At the DFT (PBE) level, Ga5Sb4Bi (R3m) shows a lowest zone-centre optic mode frequency (negative when imaginary) of 27.87 cm^-1.

At the PET-MAD-S 1.6 (machine-learned potential) level, W2MoSi6 (Fmmm) shows a lowest zone-centre optic mode frequency (negative when imaginary) of 150.1 cm^-1.

At the PET-OMat-S (machine-learned potential) level, HfWO4 (Cmmm) (remark: doubtful: it relaxed to a cell whose proportions differ from the given one's by over 8%) shows a lowest zone-centre optic mode frequency (negative when imaginary) of -367.0 cm^-1.

At the PET-OMat-S (machine-learned potential) level, Pd₂MoNbSi₂ (#31) shows a lowest zone-centre optic mode frequency (negative when imaginary) of 104.9 cm^-1.